Simulation summary

Q: What does harmonic transition-state theory on RPBE//rev-vdW-DF2 give for the reaction Al(iPr-amd)I2* → Al(iPr-amd)I* + I* on Al-terminated θ-CuAl2(001) (iPr-amd: N,N'-diisopropylacetamidinate) (remark: the reactant is unbound in this method, so this means little)?
A: The log10 of the forward rate constant in s⁻¹ at 200 °C is 12.0, the log10 of the forward rate constant in s⁻¹ at 300 °C is 12.1 and the log10 of the forward rate constant in s⁻¹ at 400 °C is 12.2.

Q: What does DFT (r2SCAN) give for a Zn atom (neighbours O at 1.94, 1.97, 2.02 and 2.06 Å; H at 1.81 Å; nearest metal Ga at 2.85 Å; 1.81 Å from the defect) at interstitial H (charge 0; as H on metal; nearest metals Zn at 1.8 Å, Zn at 1.9 Å, Ga at 2.5 Å, Zn at 2.8 Å and Ga at 3.2 Å) in InGaZnO4 quenched into the amorphous state at 3 K ps⁻¹ (remark: a learned potential made the glass; the structure isn't a minimum in HSE06; the isotropic part lacks core polarization; this form is never the stable one in HSE06)?
A: The ⁶⁷Zn isotropic hyperfine parameter A_iso is -66.4 MHz, the zinc-67 principal hyperfine parameter A of smallest magnitude is -52.3 MHz, the intermediate-magnitude principal value of the ⁶⁷Zn hyperfine tensor is -63.5 MHz and the principal ⁶⁷Zn HFCC (largest in magnitude) is -83.4 MHz.